Calculated properties

H-terminated Si(100)-(2×1), one H per surface dimer atom, dicarbonyl(cyclopentadienyl)(ethyl)ruthenium adsorbed, lateral cell area: 1.18 nm²
functional: ωB97M-V//r2SCAN+rVV10
remark: not checked against measurements
E$_{ads}$ of the molecule (negative = bound): -0.62 eV

Si3≡Si• center with its central Si replaced by N near the interface between HfO$_{2}$ and Si(001), 0.6 Å below the upper HfO$_{2}$/Si(001) interface (interface 1), in the Si
functional: HSE06
remark: one site in one model; not checked against measurements
passivation reaction energy (negative if exothermic) exchanging atoms with N2 molecules and Si (Fermi level at mid-gap of Si): -0.68 eV

2H-Se$_{2}$W, nearest-neighbor O$_{Se}$–Cl$_{Se}$ pair, 2H polytype, at the measured lattice, charge +1, atom: Cl with 3 W at 2.49 Å and 1 O at 2.72 Å, part of the defect
functional: HSE06 ΔSCF on r2SCAN geometries
remark: such values missed their lab check, which had only other elements
Cl 2p core-level binding energy shift relative to substitutional Cl on the Se site in charge state +1: -0.16 eV

amorphous InGaZnO4 of low density (4.75 g/cm³), Ga atom (bonded to 4 O at 1.80 to 1.89 Å) (the higher in coupling of 2 such), defect-free, quenched sample 8
functional: r2SCAN
remark: such values missed their lab check; a learned potential made the glass
C_Q(⁷¹Ga): 20.9 MHz
electric field gradient asymmetry parameter: 0.55